Simulation summary

Within optB88-vdW//r²SCAN+rVV10, (cyclopentadienyl)tris(dimethylamido)hafnium adsorbed on a full inhibitor layer of CF3COOH (bound by CF3COOH → C2O2F3* + ½ H2; 6.1 per nm²) on Cu (111), bare (surface cell area 1.48 nm²) (remark: not checked against measurements; the adsorbed precursor is ionized, so this holds only at about one per cell) is found to have a molecular adsorption energy (negative if bound) of -1.35 eV. Within r²SCAN+rVV10, bis(ethylcyclopentadienyl)ruthenium adsorbed on a full inhibitor layer of bis(dimethylamino)dimethylsilane (bound by SiMe2(NMe2)2 → SiC6H17N2* + ½ H2; 2.0 per nm²) on bare Mo(110) (1.54 nm² cell) (remark: not checked against measurements) is found to have a molecular adsorption energy (negative if bound) of -0.79 eV. (3-aminopropyl)triethoxysilane adsorbed on non-crystalline HfO$_{2}$ with 6.7 surface OH groups per square nanometer (surface cell area 1.19 nm²) was studied in ωB97M-V//r²SCAN+rVV10 (remark: not checked against measurements; one patch of a glass that a learned potential made), where its molecular adsorption energy (negative if bound) equals -2.19 eV. Trihydrido(trimethylamine)aluminium adsorbed on methylated amorphous SiO2 (a model of SiOCH), with 2.8 Si-CH3 and 1.4 OH per nm² (1.45 nm² cell) was studied in r²SCAN+rVV10 (remark: not checked against measurements; one patch of a glass that a learned potential made; the slab may have a lower form), where its molecular adsorption energy (negative if bound) equals -0.78 eV. RuO4 adsorbed on a full inhibitor layer of thiophene (bound by thiophene → C4H4S*; 2.5 per nm²) on Ru (0001), bare (surface cell area 1.57 nm²) was studied in optB88-vdW//r²SCAN+rVV10 (remark: not checked against measurements), where its molecular adsorption energy (negative if bound) equals -2.71 eV. Within r²SCAN+rVV10, MoO2Cl2 adsorbed on a full inhibitor layer of bis(dimethylamino)dimethylsilane (bound by SiMe2(NMe2)2 + H* → SiC4H12N* + C2H7N; 1.8 per nm²), less one molecule per cell, on non-crystalline Al$_{2}$O$_{3}$ with 7.2 surface OH groups per square nanometer (surface cell area 1.11 nm²) (remark: not checked against measurements; includes a rearrangement of the surface; one patch of a glass that a learned potential made; the slab has a lower form) is found to have a molecular adsorption energy (negative if bound) of -1.45 eV. Si2Cl6 adsorbed on a full inhibitor layer of (dimethylamino)trimethylsilane (bound by SiMe3(NMe2) → SiC5H14N* + ½ H2; 2.0 per nm²), less one molecule per cell, on bare W(110) (1.48 nm² cell) was studied in optB88-vdW//r²SCAN+rVV10 (remark: not checked against measurements; its electronic state is in doubt), where its molecular adsorption energy (negative if bound) equals -1.05 eV. Within r²SCAN+rVV10, (benzene)(1,3-cyclohexadiene)ruthenium adsorbed on Si(100)-(2×1), with one H on each dimer atom (1.18 nm² cell) (remark: not checked against measurements) is found to have a molecular adsorption energy (negative if bound) of -0.57 eV. Tricarbonyl(trimethylenemethane)ruthenium adsorbed on a full inhibitor layer of ethanol (bound by EtOH + OH* → C2H5O* + H2O; 5.6 per nm²), less one molecule per cell, on Cu2O(100) with 5.6 bridging OH per nm² (a model of copper's native oxide) (1.43 nm² cell) was studied in optB88-vdW//r²SCAN+rVV10 (remark: not checked against measurements), where its molecular adsorption energy (negative if bound) equals -0.79 eV. MoO2Cl2 adsorbed on a full inhibitor layer of diethyl sulfide (bound by Et2S → C2H5S* + C2H5*; 2.2 per nm²) on bare TiN(100) (1.78 nm² cell) was studied in rev-vdW-DF2//r²SCAN+rVV10 (remark: not checked against measurements), where its molecular adsorption energy (negative if bound) equals -2.49 eV. Within optB88-vdW//r²SCAN+rVV10, bis(cyclopentadienyl)dimethylhafnium adsorbed on hydroxylated monoclinic ZrO$_{2}$($\bar{1}$11) with 4.5 bridging OH nm⁻² (surface cell area 1.33 nm²) (remark: not checked against measurements; includes a rearrangement of the surface) is found to have a molecular adsorption energy (negative if bound) of -1.14 eV. Bis(acetylacetonato)dioxomolybdenum adsorbed on non-crystalline Si$_{3}$N$_{4}$ with 4.3 surface NH$_{2}$ and 4.3 surface NH per square nanometer (surface cell area 2.33 nm²) was studied in rev-vdW-DF2//r²SCAN+rVV10 (remark: not checked against measurements; one patch of a glass that a learned potential made; the slab has a lower form), where its molecular adsorption energy (negative if bound) equals -1.01 eV. Within r²SCAN+rVV10, MoO2Cl2 adsorbed on native oxide of tungsten, modeled as amorphous WO$_{3}$ with 4.1 OH per nm² (surface cell area 1.46 nm²) (remark: not checked against measurements; one patch of a glass that a learned potential made) is found to have a molecular adsorption energy (negative if bound) of -0.76 eV. Within optB88-vdW//r²SCAN+rVV10, tricarbonyl(trimethylenemethane)ruthenium adsorbed on a full inhibitor layer of ethanol (bound by EtOH + OH* → C2H5O* + H2O; 4.1 per nm²) on amorphous TiO2 with 4.1 OH per nm² (1.46 nm² cell) (remark: not checked against measurements; one patch of a glass that a learned potential made) is found to have a molecular adsorption energy (negative if bound) of -0.85 eV. H2 adsorbed on amorphous MoO3 with 4.1 OH per nm² (a model of molybdenum's native oxide), carrying the product of O-H* + MoO2Cl2 → O-MoO2Cl* + HCl (1.46 nm² cell) was studied in rev-vdW-DF2//r²SCAN+rVV10 (remark: not checked against measurements; one patch of a glass that a learned potential made; the precursor's own reaction is doubtful), where its molecular adsorption energy (negative if bound) equals -0.05 eV.